We ran DFT (r2SCAN) on Sc2Al3 in Fdd2 and found that its net magnetic moment is 0.00 μB per atom. When GaSiTe in R-3m, #166 is calculated with r2SCAN+D4, the calculated band gap is 0.86 eV.